Computed values

CrSi2 (space group Fddd) / optB88-vdW / calculated electronic band gap: 0.00 eV [experiment: CrSi2 (P6222): band gap = 0.3 eV (300 K)]
RbLiSe (space group P4/nmm), on the lattice of KLiSe / DFT (PBEsol) / calculated electronic band gap: 2.68 eV
CaMg3Te4 (space group No. 215) / evGW0@r2SCAN / calculated electronic band gap: 3.93 eV
In4AlAs5 (space group Imm2) / DFT (PBEsol) / calculated electronic band gap: 0.00 eV